First-principles data

A nanosheet of zinc tin bromide (ZnSnBr6) (biaxial strain ε_∥ = +2%) was studied in DFT (PBEsol) (remark: doubtful), where its m_h* (harmonic average over directions) equals 3.419 m0.

Within DFT (PBE), Cs4AlNbBr12 (space group R-3m) (remark: doubtful: the gap is so narrow that the bands may be inverted) is found to have a m_h* (harmonic average over directions) of 2.508 m0.

Mo4S7Se (space group P3m1) was studied in PBE+D3(BJ), where its m_h* (harmonic average over directions) equals 0.943 m0.

barium lead titanium oxide (BaPbTi2O6) (space group I4mm) (+1.6% (001) biaxial strain) was studied in GLLB-SC (remark: doubtful), where its m_h* (harmonic average over directions) equals 1.107 m0.

Ge2ZrTiO6 (space group I4mm) was studied in DFT-LDA, where its m_h* (harmonic average over directions) equals 0.599 m0.

Within DFT (PBE), InAlN2 (space group P3m1) is found to have a m_h* (harmonic average over directions) of 0.385 m0.

Within DFT (PBEsol), magnesium scandium gallium oxide (Mg3ScGaO6) (space group R3m) is found to have a m_h* (harmonic average over directions) of 1.211 m0.

GePS3 (space group Pc) (fixed SnPS3 cell) was studied in r2SCAN+rVV10, where its m_h* (harmonic average over directions) equals 1.741 m0.